Compound; Space group; System; Theory; Remark; Formation energy [eV]
Sb2AsS2; C2/m; neutral arsenic monovacancy (V_{As}), 30-atom host supercell, chemical potentials taken from the elemental phases; rSCAN; doubtful: it includes the strain energy of another functional's geometry; 1.61
YSc2In2N5; Cm; neutral N vacancy (next to 3 In and 3 Sc), 30-atom cell, from the pure elements; MACE-MPA-0 (machine-learned potential); -; 1.93